First-principles data

Calculations on the (11-2) surface of monoclinic Ac$_2$O$_3$ in C2/m, monoclinic with PBEsol (remark: may be polar) yield a surface energy of 0.86 J/m2. With r2SCAN, we obtain for the (100) surface of monoclinic TiSi$_{39}$C$_{40}$ in Pm, monoclinic a surface energy of 3.00 J/m2. Calculations on the (111) surface of coesite (SiO$_2$) with r2SCAN yield a surface energy of 1.94 J/m2. In experiments on SiO2 (amorphous), the mean surface energy is 0.26 J/m² (296 K, total surface energy (enthalpy), heat of solution). Calculations on the (20-1) surface of monoclinic GaCr$_5$Se$_8$ in C2/m, monoclinic with r2SCAN yield a surface energy of 0.28 J/m2. With r2SCAN+rVV10, we obtain for the (2-1-13) surface of Pt4Ge3As2Te3 in R3 a surface energy of 1.33 J/m2. With r2SCAN+rVV10, we obtain for the (10-12) surface of hexagonal BaAgP in P6$_3$/mmc, hexagonal a surface energy of 0.81 J/m2. Calculations on the (211) surface of cubic Sr$_2$Ta$_2$O$_7$ in Fd-3m, cubic with r2SCAN yield a surface energy of 1.18 J/m2. With r2SCAN, we obtain for the (0001) surface of hexagonal YZrNbB$_6$ in P6mm, hexagonal a surface energy of 2.79 J/m2.